DFT results

* As in place of one Si atom 5.1 Å below the Si-terminated C49-TiSi2(021) surface, axes a < c < b: rev-vdW-DF2 (remark: the real surface would probably be partly covered by its own adatoms) As height above the topmost atoms of the clean surface -5.06 Å, As offset from the lattice site 0.02 Å, As–Si NN distance 2.59 Å, As–Ti NN distance 2.64 Å, atoms-in-molecules (AIM) charge of arsenic -0.81 e, max. host atom displacement 0.09 Å
* native oxide of molybdenum, modeled as amorphous MoO3 with 4.1 OH per nm², butylphosphonic acid adsorbed, 1.46 nm² cell, gas at 10 Pa: transition-state theory on HSE06-D3(BJ)//r2SCAN+rVV10 (remark: not checked against measurements; one patch of a glass that a learned potential made) log10(equilibrium coverage) of the molecularly adsorbed species at 250 °C, as a fraction of sites and with reactions neglected -0.4
* bare monoclinic ZrO2(-111), Al atom (in AlCl2; bonded to 2 Cl, and to 2 O of the surface) of reacted AlCl3 (split into AlCl2 (on O and Zr) and Cl (on Zr)), coverage 0.75 per nm²: HSE06 ΔSCF on r2SCAN+rVV10 geometries (remark: not checked against measurements; other products may be lower) aluminum 2p3/2 core-electron binding energy shift (ΔCEBE) from Al bonded to 3 Cl in gaseous AlCl3 -3.22 eV
* cerium-doped HfO2 in the polar Pca2_1 phase, Ce on 3.12% of cation sites, stress-free, one quasi-random Hf31CeO64 cell, single domain, axis 1 the long one and 3 along the polarization as counted from fluorite: r2SCAN+rVV10 (remark: not checked against measurements) elastic stiffness constant C11 404 GPa, elastic stiffness constant C22 414 GPa, elastic stiffness constant C33 401 GPa, elastic stiffness constant C23 136 GPa, elastic stiffness constant C13 120 GPa, elastic stiffness constant C12 158 GPa
* clean Ru(0001), tricarbonyl(1,3-cyclohexadiene)ruthenium adsorbed on a full inhibitor layer of ethanol (bound by EtOH → C2H5O* + ½ H2; 5.7 per nm²), less one molecule per cell,, 1.57 nm² cell: transition-state theory on r2SCAN+rVV10 (remark: not checked against measurements; it binds more strongly between the inhibitors; with estimated vibrations) Arrhenius Ea for molecular desorption at 250 °C 0.57 eV, log10 of the prefactor of molecular desorption in s⁻¹ at 250 °C 18.1, log10 k_des (k_des in s⁻¹) for desorption of the intact molecule at 150 °C 11.3, log10 k_des (k_des in s⁻¹) for desorption of the intact molecule at 250 °C 12.6
* reaction IrO(cod)* → IrO* + cod* on Ir(111), cod: 1,5-cyclooctadiene: optB88-vdW//rev-vdW-DF2 (remark: the same calculation in rev-vdW-DF2 missed its lab check) reaction barrier measured from the adsorbed reactant 1.76 eV
* the reaction Al(CH3)I* → AlI* + CH3* on Mo(321): harmonic transition-state theory on RPBE//rev-vdW-DF2 (remark: no saddle, as the path falls straight to the products; a reactant or product has no intact minimum) log10 of the reverse rate constant in s⁻¹ at 300 °C, per site at unit coverages 2.6
* H interstitial in low-density amorphous InGaZnO4 (4.75 g/cm³), 168-atom sample no. 5: HSE06 (relaxed in HSE06) + transition-state theory with r2SCAN prefactors (remark: a learned potential made the glass; the activation energy is too high, to judge by measurements) activation energy for defect diffusion (charge +1, 100–400 °C) 1.53 eV, lg(D0 / cm² s⁻¹), charge state +1, Arrhenius fit over 100–400 °C -1.1